Computed values

crystal & space group & system & method & electronic density of states near the Fermi level (within about 0.4 eV) [states/eV per atom] \\
\hline
Hf3Ti2S5Se5 & Cm & -3% biaxial strain in the (010) plane, other dimensions held & vdW-DF-cx & 0.224 \\